First-principles data

Calculations on Si-N bond scission by aqueous H3PO4 in Si(NH2)2(OH)-NHSiH3 (a model cluster for Si3N4) (4 further explicit waters, etchant at 1 mol/L, associative path) with r2SCAN-D4/SMD//B3LYP-D4 (remark: this method missed its lab check; probably overstates the barrier, as another protonated group would leave first; ωB97M-V's Si-N barriers are far below those from measured etch rates) yield a Gibbs energy barrier at 25 °C (largest rise from the reactants or any minimum reached first) of 31.8 kJ/mol and a log10 of the Eyring rate per bond in s⁻¹ (25 °C, 1 mol/L of etchant) of 7.2.
Calculations on the aqueous cleavage of the Si-Sb bond of SiF3-SbH2 (a cluster model of antimony-doped silicon) by HF (3 further explicit waters, etchant at 1 mol/L, an alternative to the lowest path found, associative path) with ωB97M-V/SMD//B3LYP-D4 (remark: this method missed its lab check) yield a Gibbs energy barrier at 25 °C (largest rise from the reactants or any minimum reached first) of 66.3 kJ/mol.